Compound & Space group & Case & Theory & Result \\
\hline
Al$_{3}$In$_{2}$P$_{2}$As$_{3}$ & C2, no. 5 & (100) face, 18.2 Å thick & DFT-r2SCAN & surface formation energy 1.12 J/m^2 \\
FeNiSnO4 & Imma & neutral antisite nickel on the tin sublattice (Ni_Sn), supercell of 28 atoms & DFT-HSE06 & electronic density of states near the Fermi level (within about 0.4 eV) 0.032 states/eV per atom; spin polarisation near the Fermi level -99.94 %; maximum site-projected spin moment 4.043 μB \\
Pb3SSeTe & C2/m & - & DFT-HSE06 & V/N 30.1 Å^3/atom \\
24R-SiC & - & Cu$_\text{Si}$ defect (site 5 of 8), 3.12% Cu substitution & PBEsol+DMFT & largest long-lived d-shell local moment in the paramagnetic state 0.025 μB; instantaneous d-shell moment (maximum over sites) 0.429 μB \\
Ca3Ni2Ga4 & C2/m & (010) surface, 4.3 Å film & DFT-r2SCAN & mean nearest-neighbour distance 2.526 Å; slab thickness d between the centres of the outermost atoms 2.740 Å; shortest nearest-neighbor distance 2.288 Å \\
LiNi2IO6 & R3 & - & DFT-r2SCAN & a-axis length 5.090 Å; c-axis length 13.93 Å \\
Ti$_{2}$As & I4/mmm, no. 139 & (001) face, 14.1 Å thick & DFT-r2SCAN & surface formation energy 1.68 J/m^2 \\
Nb$_{2}$SnO$_{6}$ & C2/c, no. 15 & (001) face, 8.3 Å thick & DFT-HSE06 & mean nearest-neighbour distance 1.865 Å; slab thickness d between the centres of the outermost atoms 7.847 Å; shortest nearest-neighbor distance 1.696 Å \\